Calculated properties

According to r²SCAN shifted to the HSE06 gap, EuF3 [Pnma, No. 62] has a refractive index at 589 nm (along a) of 1.59, a refractive index at 589 nm (along b) of 1.60 and a refractive index at 589 nm (along c) of 1.58. Experimentally, it has a refractive index of 1.59 (at 589 nm, only one index listed) and a refractive index of 1.59 (at 589 nm).
At the r²SCAN+rVV10 shifted to the HSE06 gap level, ordered HgBr0.5Cl0.5 [I4mm, No. 107] shows a refractive index at 589 nm (across c) of 2.19 and a refractive index at 589 nm (along c) of 2.92.